Computed values

We ran r2SCAN-D4//ωB97X-D3(BJ) on gaseous ScF2⁻ (singlet, anion of: scandium difluoride) and found that its ΔE(singlet → triplet) excluding zero-point energy is 0.18 eV.

When gaseous HfClBr2⁻ (singlet, anion of: dibromochlorohafnium) is calculated with B2GP-PLYP-D3(BJ)//ωB97X-D3(BJ), the ΔE(singlet → triplet) excluding zero-point energy is 0.48 eV.